Computed values

1. CdI2-type HfS$_2$, Au atom occupying a Hf lattice site ($\mathrm{Au_{Hf}}$): r2SCAN+rVV10 shortest Au–S bond length, q = -3 2.31 Å, Au dopant offset from the lattice site at q = -3 1.45 Å